Calculated properties

transition-state theory on rev-vdW-DF2//r2SCAN+rVV10 predicts that the reaction [C4H12NSi]* + Mo(NMe2)4 → NMe2* + [C4H12NSi]Mo(NMe2)3* (Mo(NMe2)4 = tetrakis(dimethylamido)molybdenum) at a full inhibitor layer of bis(dimethylamino)dimethylsilane (bound by SiMe2(NMe2)2 → SiC4H12N* + C2H6N*; 1.1 per nm²), less one molecule per cell, on clean (100) surface of TiN (at a gas pressure of 10 Pa, in a 1.78 nm² simulation cell) (remark: not checked against measurements; from a constrained structure, not a true saddle; the final products' energy is unknown; with estimated vibrations) has a log10(r_net / s⁻¹) per site at 150 °C, competing reactions neglected of -55.8, a log10(r_net / s⁻¹) per site at 250 °C, competing reactions neglected of -42.7 and a log10(r_net / s⁻¹) per site at 350 °C, competing reactions neglected of -33.8.

transition-state theory on HSE06-D3(BJ)//r2SCAN+rVV10 predicts that the reaction O-H* + AlMe2(OiPr) → O-AlMe(OiPr)* + CH4 (AlMe2(OiPr) = isopropoxodimethylaluminium) at a full inhibitor layer of (dimethylamino)trimethylsilane (bound by SiMe3(NMe2) + H* → SiC3H9* + C2H7N; 2.7 per nm²), less one molecule per cell, on amorphous Al2O3 with 7.2×10¹⁴ OH/cm² (at a gas pressure of 10 Pa, in a 1.11 nm² simulation cell) (remark: not checked against measurements; one patch of a glass that a learned potential made; the slab has a lower form; with estimated vibrations) has a log10(r_net / s⁻¹) per site at 150 °C, competing reactions neglected of 4.3, a log10(r_net / s⁻¹) per site at 250 °C, competing reactions neglected of 4.3 and a log10(r_net / s⁻¹) per site at 350 °C, competing reactions neglected of 4.3.

transition-state theory on rev-vdW-DF2//r2SCAN+rVV10 predicts that the reaction O-H* + Mo(PhEt)2 → O-Mo(PhEt)(PhEt·H)* (Mo(PhEt)2 = bis(ethylbenzene)molybdenum) at a full inhibitor layer of acetic acid (bound by AcOH + OH* → C2H3O2* + H2O; 3.4 per nm²), less one molecule per cell, on amorphous SiO2 with 4.1×10¹⁴ OH/cm² (at a gas pressure of 10 Pa, in a 1.45 nm² simulation cell) (remark: not checked against measurements; a structure isn't fully relaxed; an unconfirmed saddle; one patch of a glass that a learned potential made; the product can fall back, so it assumes a further step that takes 1 s; the slab has a lower form; with estimated vibrations) has a log10(r_net / s⁻¹) per site at 150 °C, competing reactions neglected of -25.7, a log10(r_net / s⁻¹) per site at 250 °C, competing reactions neglected of -23.8 and a log10(r_net / s⁻¹) per site at 350 °C, competing reactions neglected of -22.5.

transition-state theory on r2SCAN+rVV10 predicts that the reaction Hacac → C5H7O2* + H* (by C-H scission; Hacac = acetylacetone (enol)) on bare Mo(110) slab (at a gas pressure of 10 Pa, in a 1.12 nm² simulation cell) (remark: this method missed its lab check on sticking probabilities) has a log10(r_net / s⁻¹) per site at 150 °C, competing reactions neglected of 4.4, a log10(r_net / s⁻¹) per site at 250 °C, competing reactions neglected of 4.4, a log10(r_net / s⁻¹) per site at 350 °C, competing reactions neglected of 4.3 and a log10(r_net / s⁻¹) per site at 450 °C, competing reactions neglected of 4.3.

transition-state theory on HSE06-D3(BJ)//r2SCAN+rVV10 gives the reaction MoCl5 → MoCl4* + Cl* at a full inhibitor layer of acetylacetone (enol) (bound by Hacac + OH* → C5H7O2* + H2O; 3.0 per nm²), less one molecule per cell, on m-ZrO2(-111) hydroxylated with 4.5 bridging OH nm⁻² (at a gas pressure of 10 Pa, in a 1.33 nm² simulation cell) (remark: not checked against measurements; an unconfirmed saddle; the product can fall back, so it assumes a further step that takes 1 s; the reference layer relaxed to a lower form; with estimated vibrations) a log10(r_net / s⁻¹) per site at 250 °C, competing reactions neglected of 4.1, a log10(r_net / s⁻¹) per site at 400 °C, competing reactions neglected of 3.9 and a log10(r_net / s⁻¹) per site at 550 °C, competing reactions neglected of 1.0.

transition-state theory on r2SCAN+rVV10 predicts that the reaction N-H* + HfCp(NMe2)3 → N-Hf(C5H5)(NMe2)2* + HNMe2 (HfCp(NMe2)3 = (cyclopentadienyl)tris(dimethylamido)hafnium) at a full inhibitor layer of butyltrihydroxysilane (bound by Si(nBu)(OH)3 + NH2* → SiC4H11O3* + NH3; 3.4 per nm²), less one molecule per cell, on amorphous Si3N4 surface with 4.3 NH2 nm⁻² and 4.3 NH nm⁻² (at a gas pressure of 10 Pa, in a 1.16 nm² simulation cell) (remark: not checked against measurements; an unconfirmed saddle; its edge-sharing tetrahedra may be unusually reactive; one patch of a glass that a learned potential made; the reference layer relaxed to a lower form; the slab has a lower form; with estimated vibrations) has a log10(r_net / s⁻¹) per site at 150 °C, competing reactions neglected of -18.9, a log10(r_net / s⁻¹) per site at 250 °C, competing reactions neglected of -16.1 and a log10(r_net / s⁻¹) per site at 350 °C, competing reactions neglected of -14.2.

transition-state theory on rev-vdW-DF2//r2SCAN+rVV10 predicts that the reaction O-H* + Ru(tmm)(CO)3 → O-Ru(CO)3(tmm·H)* (Ru(tmm)(CO)3 = tricarbonyl(trimethylenemethane)ruthenium) at a full inhibitor layer of bis(dimethylamino)dimethylsilane (bound by SiMe2(NMe2)2 + H* → SiC4H12N* + C2H7N; 1.7 per nm²) on amorphous HfO2 with 6.7×10¹⁴ OH/cm² (at a gas pressure of 10 Pa, in a 1.19 nm² simulation cell) (remark: not checked against measurements; one patch of a glass that a learned potential made; the product can fall back, so it assumes a further step that takes 1 s; with estimated vibrations) has a log10(r_net / s⁻¹) per site at 150 °C, competing reactions neglected of -31.2, a log10(r_net / s⁻¹) per site at 250 °C, competing reactions neglected of -28.0 and a log10(r_net / s⁻¹) per site at 350 °C, competing reactions neglected of -25.8.

transition-state theory on rev-vdW-DF2//r2SCAN+rVV10 gives the reaction Si2Cl6 → Si(SiCl3)Cl2* + Cl* at a full inhibitor layer of butanethiol (bound by BuSH → C4H9S* + ½ H2; 6.1 per nm²), less one molecule per cell, on bare Cu(111) slab (at a gas pressure of 10 Pa, in a 1.48 nm² simulation cell) (remark: not checked against measurements; a product has no bond to the surface, and might desorb; the product can fall back, so it assumes a further step that takes 1 s; with estimated vibrations) a log10(r_net / s⁻¹) per site at 250 °C, competing reactions neglected of -17.6, a log10(r_net / s⁻¹) per site at 400 °C, competing reactions neglected of -16.4 and a log10(r_net / s⁻¹) per site at 550 °C, competing reactions neglected of -15.7.

transition-state theory on ωB97M-V//r2SCAN+rVV10 predicts that the reaction O-H* + Ru(EtCp)2 → O-Ru(EtCp)* + EtCpH (Ru(EtCp)2 = bis(ethylcyclopentadienyl)ruthenium) at a full inhibitor layer of ethanol (bound by EtOH + OH* → C2H5O* + H2O; 4.7 per nm²), less one molecule per cell, on amorphous Ta2O5 with 4.7×10¹⁴ OH/cm² (at a gas pressure of 10 Pa, in a 1.27 nm² simulation cell) (remark: not checked against measurements; from a constrained structure, not a true saddle; one patch of a glass that a learned potential made; the slab has a lower form; with estimated vibrations) has a log10(r_net / s⁻¹) per site at 150 °C, competing reactions neglected of -14.3, a log10(r_net / s⁻¹) per site at 250 °C, competing reactions neglected of -12.0 and a log10(r_net / s⁻¹) per site at 350 °C, competing reactions neglected of -10.4.

transition-state theory on optB88-vdW//r2SCAN+rVV10 gives the reaction O-H* + hexyne → O-(hexyne·H)* (hexyne = 3-hexyne) on model native oxide of W: a-WO3, 4.1 OH nm⁻² (at a gas pressure of 10 Pa, in a 1.46 nm² simulation cell) (remark: r2SCAN+rVV10 missed its lab check on sticking probabilities; one patch of a glass that a learned potential made; the product can fall back, so it assumes a further step that takes 1 s) a log10(r_net / s⁻¹) per site at 150 °C, competing reactions neglected of 0.1, a log10(r_net / s⁻¹) per site at 250 °C, competing reactions neglected of -0.1, a log10(r_net / s⁻¹) per site at 350 °C, competing reactions neglected of -0.7 and a log10(r_net / s⁻¹) per site at 450 °C, competing reactions neglected of -2.5.

transition-state theory on optB88-vdW//r2SCAN+rVV10 gives the reaction SiMe3(NMe2) → C5H14NSi* + H* (by C-H scission; SiMe3(NMe2) = (dimethylamino)trimethylsilane) on bare Co(0001) slab (at a gas pressure of 10 Pa, in a 0.84 nm² simulation cell) (remark: r2SCAN+rVV10 missed its lab check on sticking probabilities; assumes that the H is carried off) a log10(r_net / s⁻¹) per site at 150 °C, competing reactions neglected of 4.2, a log10(r_net / s⁻¹) per site at 250 °C, competing reactions neglected of 3.6, a log10(r_net / s⁻¹) per site at 350 °C, competing reactions neglected of 3.0 and a log10(r_net / s⁻¹) per site at 450 °C, competing reactions neglected of 2.6.

transition-state theory on rev-vdW-DF2//r2SCAN+rVV10 predicts that the reaction Zr(NMe2)4 → C8H23N4Zr* + H* (by C-H scission; Zr(NMe2)4 = tetrakis(dimethylamido)zirconium) at a full inhibitor layer of aniline (bound by aniline → C6H6N* + ½ H2; 2.0 per nm²), less one molecule per cell, on bare W(110) slab (at a gas pressure of 10 Pa, in a 1.48 nm² simulation cell) (remark: not checked against measurements; from a constrained structure, not a true saddle; with estimated vibrations) has a log10(r_net / s⁻¹) per site at 150 °C, competing reactions neglected of 4.2, a log10(r_net / s⁻¹) per site at 250 °C, competing reactions neglected of 4.1 and a log10(r_net / s⁻¹) per site at 350 °C, competing reactions neglected of 4.1.